## methylated a-SiO2 representing SiOCH, with surface densities of 2.8 nm⁻² for Si-CH3 and 1.4 nm⁻² for OH, PH3 adsorbed, surface cell area 1.45 nm², p = 10 Pa
transition-state theory on HSE06-D3(BJ)//r2SCAN+rVV10 results
remark: not checked against measurements; one patch of a glass that a learned potential made; the slab may have a lower form
log10(equilibrium coverage) of the molecularly adsorbed species at 250 °C, as a fraction of sites and with reactions neglected: -6.1

## clean Ru(0001), HfCl4 adsorbed on a full inhibitor layer of hexafluoroacetylacetone (enol) (bound by Hhfac → C5HO2F6* + ½ H2; 2.5 per nm²), surface cell area 1.57 nm², p = 10 Pa
transition-state theory on optB88-vdW//r2SCAN+rVV10 results
remark: not checked against measurements; with estimated vibrations
log10(equilibrium coverage) of the molecularly adsorbed species at 250 °C, as a fraction of sites and with reactions neglected: -8.7